With DFT-LDA, we obtain for WMoTe4 (space group Amm2) a frequency of the lowest Γ-point optical mode (negative values denote imaginary frequencies) of 78.66 cm^-1.

With TASK, we obtain for Nb7Ni (space group R-3m) a mean density of states in a window of roughly ±0.4 eV centred on EF of 0.882 states/eV per atom.

With r2SCAN meta-GGA, we obtain for HfTi2Se6 (space group C2/m, monoclinic) (-2.4% equibiaxial strain in (001)) a mean density of states in a window of roughly ±0.2 eV centred on EF of 0.074 states/eV per atom, a strain energy of 7.152 meV/atom and a ⟨σ∥⟩ (tension positive) of -1.917 GPa.

Calculations on 3R-CaGe2 (space group R-3m) with MACE-MPA-0 (machine-learned potential) yield an elastic constant C44 of 35.77 GPa, a Voigt-Reuss-Hill Poisson ratio ν_VRH of 0.238, a longitudinal sound speed in the polycrystalline material of 4.940 km s⁻¹, an aggregate shear-wave velocity VS of 2.897 km s⁻¹ and a Debye temperature (elastic) of 331.3 K.

With DFT (PBEsol), we obtain for ZrVFe2Ir2Ga2 (space group P-4m2, tetragonal) a mean density of states in a window of roughly ±0.2 eV centred on EF of 0.417 states/eV per atom, a spin polarisation in the vicinity of the Fermi level of 39.60 % and a highest spin magnetic moment among all atomic sites of 0.511 Bohr magnetons.

Calculations on γ-selenium(IV) oxide (applied [001]–[100] shear of +3.6%) with PBEsol+D3 yield a calculated band gap of 3.5 eV.

Calculations on Sr8RuPtO12 (space group R-3, rhombohedral) with r2SCAN meta-GGA yield a direction-averaged hole mass mh (harmonic mean) of 2.543 m0 and a highest spin magnetic moment among all atomic sites of 1.492 Bohr magnetons.

Calculations on Ti2Ru7 (space group Fmmm) with SevenNet-l3i5 (machine-learned potential) yield a frequency of the lowest Γ-point optical mode (negative values denote imaginary frequencies) of -61.41 cm^-1.

With RPA@r2SCAN, we obtain for cobalt disilicide (space group Pnnm, orthorhombic) an E_form of -0.1 eV/atom. In the lab, CoSi2 (Fm-3m) shows a formation enthalpy of -24.6 kcal/mol (298 K).

With HSE06 hybrid DFT, we obtain for Ba2IrPtS6 (space group Fm-3m, cubic) a calculated band gap of 0.0 eV.

Calculations on Hf3SSe2Te3 (space group P3m1, trigonal) (+1.6% biaxial strain in (0001), no Poisson relaxation) with rev-vdW-DF2 yield a mean density of states in a window of roughly ±0.2 eV centred on EF of 0.219 states/eV per atom, a strain energy of 4.251 meV/atom and a ⟨σ∥⟩ (tension positive) of 1.591 GPa.

Calculations on Ag2SiSeTe2 (space group Cmc21, orthorhombic) (-1.6% equibiaxial strain in (100)) with DFT (PBEsol) yield a calculated minimum vertical band gap of 0.630 eV.

With r2SCAN+D3(BJ), we obtain for C17H15PO4 (space group P1, triclinic) (remark: doubtful) a direction-averaged hole mass mh (harmonic mean) of 3.044 m0.

With PET-MAD-S 1.6 (machine-learned potential), we obtain for Nb4WMo3 (space group I4/mmm, tetragonal) (I4/mmm configuration, 42% heteroatomic pairs) an E_form of -0.1 eV/atom.

With DFT (PBEsol), we obtain for ZnN6 (space group C2) (-3% biaxial strain in the (001) plane, other dimensions held) (remark: doubtful) an electron effective mass of 0.96 m0.

Calculations on Co2Ag3Cu3 (space group Amm2) with HSE03 yield a mean density of states in a window of roughly ±0.2 eV centred on EF of 0.215 states/eV per atom, a spin polarisation in the vicinity of the Fermi level of 1.52 % and a highest spin magnetic moment among all atomic sites of 2.229 Bohr magnetons.